compound	space group	theory	result
NbTa₁₀	C2/m	DFT-r2SCAN	5d-projected local density of states at the Fermi level per eV per tantalum atom 1.05; 4d-projected local density of states at the Fermi level per eV per niobium atom 1.04
ZnNbO3F	C2/m	DFT-r2SCAN	average volume per atom 13.4 Å^3/atom
PdTeSe	P3m1	r²SCAN+rVV10	avg. Bader vol. (Pd) 17.2 Å^3; avg. Bader vol. (Te) 25.8 Å^3; avg. Bader vol. (Se) 23.0 Å^3
AcInP₂O₈	P3̄	DFT-r2SCAN	number of electrons in occupied 5s states per In atom 0.5; occupied In 5s band center relative to the valence band maximum -6.28 eV; number of electrons in occupied 5p states per In atom 0.7; occupied In 5p band center relative to the valence band maximum -4.66 eV; number of electrons in occupied 6d states per Ac atom 1.0; occupied Ac 6d band center relative to the valence band maximum -2.68 eV
CdTbTlCl₆	P3̄1c	r²SCAN+rVV10 shifted to the HSE06 gap	zero-frequency electronic refractive index 1.81; optical permittivity ε_opt 3.26; n at 589 nm 1.84; long-wavelength Δn 0.008; birefringence at a wavelength of 589 nm 0.009; V_d 30
Sr2PdPtIn4	Amm2	DFT-r2SCAN	colour parameter L* 77; colour parameter a* 0.00; b* value -2; C*_ab 2
BeCs₂GeSe₄	Fddd	r²SCAN+rVV10	splitting of the top two valence bands 0.00 eV
Pa₂CuLiSe₆	P1	r²SCAN+rVV10	minimum Cu–Se interatomic distance 2.34 Å; minimum Li–Se interatomic distance 2.60 Å; minimum Pa–Se interatomic distance 2.73 Å
TiBi₂O₅	Pnma	DFT-r2SCAN	calculated E_g^dir 3.18 eV; calculated band gap with SOC 2.61 eV
YCo3Si2	Imma	DFT-r2SCAN	stiffness matrix element C44 134 GPa; stiffness matrix element C55 115 GPa; stiffness matrix element C66 115 GPa
Zn₂TeO₃Br₂	Pccn	r²SCAN+rVV10	number of electrons in occupied 3d states per Zn atom 9.9; occupied Zn 3d band center relative to the valence band maximum -4.84 eV; number of electrons in occupied 5s states per Te atom 1.4; occupied Te 5s band center relative to the valence band maximum -8.47 eV; number of electrons in occupied 5p states per Te atom 1.9; occupied Te 5p band center relative to the valence band maximum -4.32 eV
CuNi₂Hf	I4/mmm	DFT-r2SCAN	Fermi-level DOS including spin-orbit effects 0.39 per eV per atom; cohesive energy including spin-orbit coupling 5.11 eV atom⁻¹
Fe₂P₃Se	Pm	DFT-r2SCAN	stiffness matrix element C11 351 GPa; stiffness matrix element C12 124 GPa; stiffness matrix element C13 60.9 GPa; stiffness matrix element C22 192 GPa; stiffness matrix element C23 44.3 GPa; stiffness matrix element C33 412 GPa
N₂O₄	P1̄	r²SCAN+rVV10 shifted to the HSE06 gap	direct absorption edge (α = 1 μm⁻¹) 4.05 eV; calculated onset–gap separation (E_onset − E_gap) 0.04 eV; direct absorption edge (α = 10 μm⁻¹) 4.92 eV; α at 589 nm (direct transitions only) 0.00 per μm; ideal solar cell efficiency for a 0.5 μm thick absorber with direct absorption only 0.0 %
CaCrAs2O7	P21/c	r²SCAN+U	enthalpy of formation -2.01 eV atom⁻¹
InCdLa₂	Fm3̄m	DFT-r2SCAN	colour parameter L* 81; colour parameter a* -5; b* value 2; C*_ab 5